Calculated properties

DFT (r2SCAN) predicts that an O atom (bonded to 2 Ga and 1 Zn; 2.93 Å from the defect) at an O vacancy (charge +2; the missing O was bonded to 1 In, 1 Ga and 2 Zn; nearest metals Ga at 2.2 Å, In at 2.4 Å, Zn at 2.7 Å, Zn at 2.9 Å and Ga at 3.3 Å) in a-InGaZnO$_{4}$ model prepared by cooling at 270 K/ps (remark: not checked against measurements; a learned potential made the glass; without the cell's charged background, about 0.2 eV higher per unit of positive charge; with the core hole its sign may differ) has an initial-state O 1s binding-energy shift (relative to its element's mean in the defect-free film) of 0.19 eV and an initial-state O 1s binding-energy shift (relative to the same atom without the defect) of 0.35 eV.